DFT results

When a (100) slab of orthorhombic Au2SrSiSe4 (I222, no. 23) (slab thickness = 16.4 Å) is calculated with WC, the ionization energy is 5.05 eV. We ran DFT (r2SCAN) on a (100) slab of tetragonal AuCuCs2Br6 (I4/mmm, no. 139) (slab thickness = 15.1 Å) and found that its ionization energy is 6.01 eV. We ran DFT-PBEsol on a (100) slab of tetragonal Fe2Sr2OSe2F2 (I4/mmm, no. 139) (slab thickness = 4.0 Å) and found that its ionization energy is 4.29 eV. We ran DFT-PBEsol on a (100) slab of orthorhombic GaInSSe (Pmn2_1, no. 31) (slab thickness = 5.8 Å) and found that its ionization energy is 5.42 eV. We ran DFT (r2SCAN) on a (100) slab of orthorhombic ordered Ga0.5Al0.5Sb (Pmn2_1, no. 31) (slab thickness = 4.3 Å) and found that its ionization energy is 5.48 eV. We ran DFT (LDA) on a (010) slab of orthorhombic Ag2BaTe2 (Pnma, no. 62) (slab thickness = 9.2 Å) and found that its ionization energy is 4.49 eV. When a (100) slab of orthorhombic sodium fluoroborate (slab thickness = 6.8 Å) is calculated with optB88-vdW, the ionization energy is 9.74 eV. We ran hybrid DFT (HSE06) on a (100) slab of orthorhombic SnAg2Te3 (Cmc2_1, no. 36) (slab thickness = 13.5 Å) and found that its ionization energy is 5.29 eV. We ran N12-SX on a (100) slab of orthorhombic RbO4Br (Pnma, no. 62) (slab thickness = 4.7 Å) and found that its ionization energy is 8.89 eV. We ran DFT-PBEsol on a (010) slab of monoclinic TaLi2O3 (C2/m, no. 12) (slab thickness = 13.2 Å) and found that its ionization energy is 3.51 eV. When a (010) slab of monoclinic TiInTlF6 (Cm, no. 8) (slab thickness = 6.0 Å) is calculated with DFT (r2SCAN), the ionization energy is 6.22 eV. We ran sX-LDA on a 2D form of monoclinic ordered GeS0.25Se0.75 (P2_1/m, no. 11) (layer count 2) and found that its ionization energy is 5.21 eV.